Computed values

formula  symmetry  case  functional  remark  result  lab value
HfZr3O8  P-4m2  Nb substituting for Zr (site 2 of 2), 1 in 12  vdW-DF-cx  -  total magnetization of the cell 1 μB; highest spin moment of any atom 0.735 μB  -
MoSi2Ti  P-6m2, hexagonal  -  GGA-PBEsol  -  K_0 174 GPa  -
BrMoP  P6_3mc, hexagonal  sheet, 3-layer stack  optB88-vdW  doubtful  work function Φ 5.79 eV  -
BiIn  -  (100) film, ~12 Å thick, outermost Bi replaced by Sb  GGA-PBEsol  -  work function Φ 4.33 eV  -
L10 CoPt  P4/mmm  (110) surface, 9.5 Å film  GGA-PBE  -  surface formation energy 2.17 J/m²  -
PtS  -  (101) film, ~9 Å thick, outermost S replaced by Te  optB88-vdW  -  calculated E_gap 0.00 eV  -
ordered Si0.125Ge0.875  R3, rhombohedral  -  SevenNet-l3i5 (machine-learned potential)  -  ΔH_f 0.11 eV/atom  -
MnSe3Th  Cmcm, orthorhombic  -  GGA-PBEsol  not the ground state  ΔH_f -1.17 eV/atom  -
(111) Cu surface  -  slab thickness = 16.8 Å  DFT-LDA  doubtful: it includes the strain energy of another functional's geometry  surface formation energy 1.74 J/m²  Cu (Fm-3m): mean surface energy 1.72 J/m² (polycrystal)
(010) ordered Ge0.5Si0.5O2 surface  P2_1/c, monoclinic  slab thickness = 6.5 Å  HSE06@PBE  -  VBM depth below vacuum 9.88 eV  -
Mg2O3Zn  P-3m1, trigonal  N dopant on an O site (next to 1 Mg and 4 Zn), dopant: N, 4.17%  GGA-PBE  -  total magnetization of the cell 1 μB; highest spin moment of any atom 0.687 μB  -
In2SeS  P-3m1  sheet, 3 layers  PBEsol+D3  -  harmonic mean of the directional hole effective masses 2.062 mₑ  -
(11-20) ordered Ga0.5Al0.5P0.5Sb0.5 surface  R3m, rhombohedral  slab thickness = 4.1 Å  GGA-PBE  doubtful: it includes the strain energy of another functional's geometry  surface formation energy 0.42 J/m²  -
(010) As2Ga3Sb surface  Cc, monoclinic  slab thickness = 3.6 Å  HSE06@PBE  -  VBM depth below vacuum 5.50 eV  -
Bi3SbSe2Te4  Cm, monoclinic  -  PET-OMAD-S+D3(BJ) (machine-learned potential)  without LO-TO splitting  ω_max(Γ) 162 1/cm  -
Pt3S8Sn  P-3m1, trigonal  sheet, 2-layer stack  DFT-LDA  -  VBM depth below vacuum 5.79 eV  -
AuAlS3  Cc  (010) surface, 22.5 Å film  GGA-PBE  doubtful: it includes the strain energy of another functional's geometry  surface formation energy 0.26 J/m²  -
Sn2Ge5Si5  Pm  P substituting for Si (site 3 of 5), 1 in 10  PET-OMat-S (machine-learned potential)  -  energy of substitution -0.25 eV  -
ordered Zr0.25Hf0.25Ti0.5N  C2/m, monoclinic  -  r²SCAN  doubtful: it includes the strain energy of another functional's geometry  energy relative to the composition-weighted average of ZrTi3N4 and ZrHf3N4 in their C2/m forms 7.901 meV per atom  -
(001) As3Hg2I surface  C2/c, monoclinic  slab thickness = 16.6 Å  HSE  -  calculated E_gap 0.00 eV  -
ordered Sn0.5Ge0.5  P3m1, trigonal  Pb dopant on a Sn site, site fraction 1/18  r²SCAN  -  lattice parameter a 4.338 Å; cell length c 7.125 Å; average distance from the impurity site to the 4 nearest atoms 2.719 Å; ΔV_atom/V_atom 0.545 %  -
(110) Ga2IrLi surface  Fm-3m, cubic  slab thickness = 4.3 Å  PET-OMAD-S (machine-learned potential)  -  surface formation energy 1.00 J/m²  -
W2S3Se  Pm  -  DFT-LDA  -  harmonic mean of the directional hole effective masses 0.668 mₑ  -
Al5InN6  P3m1, trigonal  C dopant on a N site (site 4 of 6), dopant: C, 16.7%  r²SCAN  doubtful: the moment doesn't fit the electron count, so bands are partly filled on this k-mesh  calculated electronic gap between occupied and empty levels 0.000 eV  -